First-principles data

When Al2(CN2)3 (space group Imm2) is calculated with r2SCAN meta-GGA, the magnetic moment is 0.00 Bohr magnetons per atom. When PbMgTeO6 (space group P-31c) is calculated with r²SCAN+rVV10, the modulus of elasticity in shear is 61 GPa and the elastic modulus is 157 GPa. When the neutral O vacancy (Vac_{O}) in VBO4 (space group I-4) is calculated with r2SCAN meta-GGA, the total magnetic moment difference (cell with one vacancy minus perfect cell) is 2 μB. When Ba(O2)4 (space group I4/m) is calculated with r2SCAN meta-GGA, the highest magnetic moment on any atom is 0.45 μB, the μ0M is 0.00 T, the Fermi-level spin polarization magnitude is 0.00 % and the FM stabilisation energy against the most favourable competing order is -8 meV per magnetic atom. We ran r²SCAN+rVV10 on Ge (germanium) (space group C2/m) and found that its modulus of elasticity in shear is 48 GPa and its elastic modulus is 117 GPa. Measurements on Ge (Fd-3m) find a shear modulus of 54.6 GPa and a Young's modulus of 128 GPa. When PbCu12Zn6Ge5S24 (space group C2) (gap: own, wavelength: 589, thickness: 500) is calculated with r²SCAN with independent particles and r²SCANh's gap, the difference in optical absorption threshold between polarizations is 0.09 eV, the optical absorption coefficient α at 589 nm is 7.96 per μm, the maximum theoretical power conversion efficiency (PCE) of a solar absorber layer 500 nm thick is 30.1 % and the electronic contribution to the relative permittivity at the independent-particle level is 8.40. We ran DD-RSH-CAM on Cs2Li2SeS (space group Pmma) and found that its calculated fundamental gap at the DD-RSH-CAM level is 4.40 eV. When a HfCu6Zn2Ga4(001) slab (space group Immm) is calculated with r2SCAN meta-GGA (remark: on the HfCu2Ga2 side of (001), next to Cu and Hf), the r2SCAN energy of NH3 fragments coadsorbed on neighboring sites is -1.81 eV. When Nd2CuGa3 (space group P6/mmm) is calculated with r2SCAN meta-GGA, the crystallographic density Dx is 7.20 g/cc, the energy above the convex hull of competing phases is 13 meV/atom and the DOS at EF is 0.64 per eV per atom. When BaPbO2 (space group P2_1/c) is calculated with HSE06 hybrid DFT, the calculated min. direct gap is 3.57 eV. When Ba2Sr2Ca2H7Cl4F (space group Pmm2) is calculated with HSE06 hybrid DFT, the calculated band-gap energy is 3.48 eV. When Ba3TeS2 (space group P-3m1) is calculated with G0W0@r²SCAN, the one-shot GW band gap is 3.02 eV. We ran HSE06 hybrid DFT on La2LuGa4AlO12 (space group Ibca) and found that its calculated min. direct gap is 5.24 eV and its calculated energy gap including spin-orbit interaction is 5.22 eV. We ran r2SCAN meta-GGA on Bi2O3 (bismuth oxide) (space group I-43d) and found that its calculated band-gap energy is 3.14 eV. In experiments on Bi2O3 (phase not stated), the band gap is 2.8 eV (300 K, direct). We ran r²SCAN+rVV10 on Ba4Ge3Bi (space group Amm2) and found that its crystallographic density Dx is 5.77 g/cc, its energy above the convex hull of competing phases is 95 meV/atom, its cohesive energy of the solid is 3.72 eV/atom and its DOS at EF is 0.43 per eV per atom. When Li5BeVSiO8 (space group P-42m) is calculated with r2SCAN meta-GGA, the crystallographic density Dx is 2.78 g/cc, the energy above the convex hull of competing phases is 80 meV/atom and the cohesive energy of the solid is 5.35 eV/atom.